First-principles data

rev-vdW-DF2 predicts that HgZnS$_{2}$ (P$\bar{3}$m1) has an electron effective mass of 0.08 m0.
PBEsol+D3(BJ) predicts that Mg$_{5}$S$_{3}$Te$_{2}$ (I$\bar{4}$m2) (remark: doubtful: it relaxed to a cell whose proportions differ from the given one's by over 8%) has an electron effective mass of 0.22 m0.
r²SCAN gives Sc$_{3}$GaO$_{6}$ (R3) (biaxially strained by -1.5% in the (11$\bar{2}$0) plane) (remark: doubtful) an electron effective mass of 1.91 m0.
r²SCAN gives Al$_{6}$N$_{5}$P (Cm) (biaxially strained by -2% in the (001) plane) an electron effective mass of 0.29 m0.
PBE+D4 gives InGa$_{2}$AlSe$_{4}$ (P3m1) (remark: doubtful) an electron effective mass of 0.12 m0.
r2SCAN+rVV10 predicts that Sn$_{3}$GeSe$_{8}$ (P2/m) (remark: doubtful) has an electron effective mass of 0.41 m0.
PBE gives ordered chalcopyrite ZnSnP$_{2}$ an electron effective mass of 0.06 m0.
PBEsol predicts that SnSi$_{4}$Ge$_{5}$ (I$\bar{4}$) (uniaxial strain ∥ [100]: -1%) has an electron effective mass of 0.26 m0.